Task: estimate the RPBE result for the cubic PdAsS (100) surface (P213).
Answer: adsorption energy of H by RPBE 0.17 eV

Task: estimate the RPBE result for the tetragonal intermetallic Ti2Cu3 (001) surface (P4/nmm).
Answer: adsorption energy of H by RPBE -0.55 eV

Q: What does RPBE give for the (110) surface of Fe3Si (Fm-3m) (slab: large)?
A: The adsorption energy of H by RPBE is -0.71 eV, the adsorption energy of CH3 by RPBE is 0.46 eV and the adsorption energy of H less that of CH3 by RPBE is -1.17 eV.

Task: estimate the RPBE result for the (010) surface of RuTaO4 (Cmmm) (slab: large).
Answer: adsorption energy of H by RPBE -0.287 eV

Task: estimate the RPBE result for the orthorhombic intermetallic BaAu (001) surface (Pnma) (remark: relaxed again to a volume 8% larger than its try's).
Answer: adsorption energy of H by RPBE -0.093 eV, adsorption energy of CO by RPBE -0.37 eV and adsorption energy of H less that of CO by RPBE 0.27 eV

Task: estimate the RPBE result for the (100) facet of monoclinic Fe7Ge3 (iron germanide) (C2/m).
Answer: adsorption energy of H by RPBE -0.42 eV, adsorption energy of N by RPBE -0.01 eV and adsorption energy of H less that of N by RPBE -0.416 eV

Task: estimate the RPBE result for the hexagonal intermetallic TiMn2 (10-10) surface (P63/mmc) (remark: relaxed again to a volume 9% smaller than its try's).
Answer: adsorption energy of H by RPBE -0.87 eV

Task: estimate the RPBE result for the (011) facet of orthorhombic NaAuGe (sodium gold germanide) (Imm2) (remark: relaxed again to a volume 9% larger than its try's).
Answer: adsorption energy of H by RPBE 0.00 eV